We ran r²SCAN on Sr3O2(O2) (space group C2/m) and found that its volume is 16.1 Å^3/atom.
When BiCI3O2 (space group P4/mmm) is calculated with r²SCAN+D4, the volume is 32.9 Å^3/atom.